When a freestanding (100)-oriented antipolar Pbca Hf0.5Zr0.5O2 thin film with a thickness of 4 cation layers (indexed on a 10.0 × 5.2 × 5.1 Å cell, Hf and Zr in alternate planes, bare) is calculated with r²SCAN+rVV10 (remark: not checked against measurements), the absolute in-plane polar displacement of the cations with respect to the anions at mid-film is 0.027 Å and the mid-film cation–anion polar displacement (out-of-plane magnitude) is 0.000 Å.
We ran r²SCAN+rVV10 on a free-standing (100) film of 5 cation layers cut from antipolar orthorhombic (Pbca) ZrO2 (indexed on a 10.1 × 5.3 × 5.1 Å cell, bare) (remark: not checked against measurements; it may have no barrier to the lower form; only metastable) and found that its absolute in-plane polar displacement of the cations with respect to the anions at mid-film is 0.118 Å and its mid-film cation–anion polar displacement (out-of-plane magnitude) is 0.016 Å.
We ran r²SCAN+rVV10 on a t-HfO2 (112) slab in vacuum (P42/nmc, 8 cation layers) (indexed on a 3.6 × 3.6 × 5.2 Å cell, with 3 × (O replaced by NH) on each face per 36 Å² cell) (remark: not checked against measurements) and found that its absolute in-plane polar displacement of the cations with respect to the anions at mid-film is 0.086 Å and its mid-film cation–anion polar displacement (out-of-plane magnitude) is 0.000 Å.